Computed values

CoCu₂Ni₂ (space group R3m, rhombohedral), (0001) in-plane biaxial strain of -1.5%
functional: PBEsol
density of states within about 0.2 eV of the Fermi level: 0.928 states/eV per atom
spin polarisation near the Fermi level: -51.52 %
largest spin moment on one atom: 1.556 μB
energy relative to the unstrained cell: 6.801 meV/atom
mean in-plane stress, positive in tension: -7.000 GPa

C₂WZr (space group P6̄m2, hexagonal), (0001) in-plane biaxial strain of -2%
functional: PBE
density of states within about 0.2 eV of the Fermi level: 0.644 states/eV per atom
mean Fermi velocity: 3.202 10⁵ m/s
energy relative to the unstrained cell: 18.25 meV/atom
mean in-plane stress, positive in tension: -12.82 GPa

Ag₂CuIn₃Sn₂ (space group Pm, monoclinic)
functional: TPSS
density of states within about 0.2 eV of the Fermi level: 0.374 states/eV per atom

C₂N₃Nb₄Zr (space group R3m, rhombohedral)
functional: PBEsol
density of states within about 0.2 eV of the Fermi level: 0.404 states/eV per atom